Computed values

Task: estimate the HSE06 hybrid DFT result for a defect pair of Al incorporated on the La sublattice and F incorporated on the O sublattice in A-type La2O3 (charge 0, spin 1/2, on the O site with 6 La at a mean 2.73 Å, about C1 symmetry, nucleus: La with 7 O at 2.33 to 2.74 Å, 6.68 Å from the atom with the most spin) (remark: the cell is far too small for this state; the isotropic part lacks core polarization).
Answer: ¹³⁹La Fermi contact hyperfine coupling 20.7 MHz and axial component T of the ¹³⁹La A-tensor (A∥ = a_iso + 2T) -0.36 MHz